Mg2SiGeO6 (P1, triclinic), uniaxial ε_[001] = +1.5%, ε_⊥ = 0 | DFT-r2SCAN (remark: doubtful) | hole effective mass (harmonic mean over directions) 1.671 mₑ
C4H12Ge (Pnma, orthorhombic), at the lattice parameters of C4H12Si | r2SCAN+D3(BJ) | hole effective mass (harmonic mean over directions) 2.184 mₑ
Sb2S3 (R-3c, rhombohedral), at 1.5 GPa | DFT (LDA) | hole effective mass (harmonic mean over directions) 0.698 mₑ
HgCd2Mg3Se6 (P3m1, trigonal) | TASK | hole effective mass (harmonic mean over directions) 0.460 mₑ
Lu2CaO4 (Fd-3m, cubic) | TPSS (remark: doubtful) | hole effective mass (harmonic mean over directions) 1.627 mₑ
SrO (P63/mmc, hexagonal), -1% isotropic strain within the (11-20) plane | DFT (LDA) | hole effective mass (harmonic mean over directions) 0.754 mₑ | energy difference ΔE with respect to the unstrained lattice 2.199 meV/atom | mean in-plane stress σ_∥ (positive = tensile) -2.093 GPa
RhLiNa2H6 (P-3m1, trigonal) | PBEsol+SOC | hole effective mass (harmonic mean over directions) 1.352 mₑ
Hf2LiN3 (P-3m1, trigonal) | DFT-r2SCAN | hole effective mass (harmonic mean over directions) 0.770 mₑ
Be4CdS3Te2 (Imm2, orthorhombic), shear strain of +2.25% between the [001] and [100] directions | DFT-r2SCAN | hole effective mass (harmonic mean over directions) 0.456 mₑ | energy difference ΔE with respect to the unstrained lattice 1.497 meV/atom | σ_shear 1.089 GPa
Ti4MgCaO10 (Amm2, orthorhombic), uniaxial strain ∥ [001]: -0.5% | r2SCAN+D3(BJ) | hole effective mass (harmonic mean over directions) 2.467 mₑ | energy difference ΔE with respect to the unstrained lattice 0.112 meV/atom | uniaxial stress (+ tensile, − compressive) -0.529 GPa
Cd2ZnMg3S4Se2 (P1, triclinic) | AM05 | hole effective mass (harmonic mean over directions) 0.564 mₑ
CdKPS4 (I-4, tetragonal) | DFT (LDA) (remark: doubtful) | hole effective mass (harmonic mean over directions) 3.071 mₑ
CuPbSeF (P4/nmm) | optB88-vdW | hole effective mass (harmonic mean over directions) 0.872 mₑ
B6NP5 (Pmm2), +3% biaxial strain in the (001) plane, other dimensions held | r2SCAN+D4 | hole effective mass (harmonic mean over directions) 0.287 mₑ | median photon energy hν for optical transitions 6.467 eV
SnMnTlKI6 (R3, rhombohedral) | DFT-r2SCAN | hole effective mass (harmonic mean over directions) 0.489 mₑ | largest atomic spin magnetic moment 4.470 μB
Cs2InCrCl6 (Fm-3m) | DFT (LDA) (remark: not the ground state) | hole effective mass (harmonic mean over directions) 0.395 mₑ | largest atomic spin magnetic moment 2.685 μB
C24H14N2O2S2 (P21/c, monoclinic) | revTPSS (remark: doubtful) | hole effective mass (harmonic mean over directions) 4.101 mₑ
In2SeS (Cm, monoclinic) | SCAN | hole effective mass (harmonic mean over directions) 0.370 mₑ
C22F14 (P21/c, monoclinic) | rVV10 | hole effective mass (harmonic mean over directions) 2.068 mₑ
TiZr3Ba4O12 (P4/mmm, tetragonal) | DFT-r2SCAN (remark: doubtful) | hole effective mass (harmonic mean over directions) 1.477 mₑ
SnSrBaS4 (P21/m, monoclinic) | MS1 | hole effective mass (harmonic mean over directions) 0.754 mₑ
PtSn2S4Se2 (C2/m, monoclinic) | HSE06+D3(BJ) (remark: doubtful) | hole effective mass (harmonic mean over directions) 0.448 mₑ
ilmenite-type ZnSiO3 (R-3) | PBEsol+D3 | hole effective mass (harmonic mean over directions) 2.023 mₑ
InSbF6 (C2/m, monoclinic), uniaxial strain ∥ [100]: -1.5% | DFT (LDA) | hole effective mass (harmonic mean over directions) 1.082 mₑ